Calculated properties

monoclinic HfO2 (space group P21/c), Mg on Hf's site next to Nb on Hf's site, charge -2, spin 1/2, about C1 symmetry, nucleus: Hf with 7 O at 1.99 to 2.28 Å, 3.38 Å from the atom with the most spin | HSE06 (remark: hardly checked against measurements for such a metal; the isotropic part lacks core polarization) | principal ¹⁷⁷Hf hyperfine value (smallest in size) 26.9 MHz | principal ¹⁷⁷Hf hyperfine value (middle in size) 28.0 MHz | principal ¹⁷⁷Hf hyperfine value (largest in size) 29.4 MHz